DFT results

Compound & Space group & System & Functional & Remark & Result \\
\hline
reaction Co(acac)2* → Co(CH3C(O)CHC(CH2)O)(acac)* + H* on Co/Si-terminated CoSi(100) precovered with 10.2 H per nm² & - & 1.56 nm² cell, acac: acetylacetonate & optB88-vdW//rev-vdW-DF2 & the same calculation in rev-vdW-DF2 missed its lab check on clean surfaces' barriers & activation energy (E$_a$) relative to the adsorbed reactant state 1.49 eV; saddle-point energy with respect to the gaseous reactant -0.27 eV; transition-state destabilization relative to the clean surface, both energies referenced to the gas (positive = less stable) 2.05 eV \\
InP (indium phosphide) & F$\bar{4}$3m, no. 216 & primary P recoil, bonded to 4 In, 144-atom cell at 0 K, kicked along [0.17 -1 0.01], 48° from pointing at a bonded neighbour, on a line that passes 1.7 Å from the In atom 4.6 Å ahead & r2SCAN molecular dynamics & - & maximum PKA displacement at a recoil energy of 6.91 eV 1.78 angstrom; maximum PKA displacement at a recoil energy of 8.29 eV 2.32 angstrom; maximum PKA displacement at a recoil energy of 9.95 eV 2.85 angstrom; maximum PKA displacement at a recoil energy of 11.9 eV 3.20 angstrom; maximum PKA displacement at a recoil energy of 14.3 eV 4.67 angstrom; maximum PKA displacement at a recoil energy of 15.7 eV 6.09 angstrom \\